orthorhombic Zr2TiV3O2 (Imm2) / GGA-PBEsol / mean distance from V to its 2 nearest neighbours 2.036 Å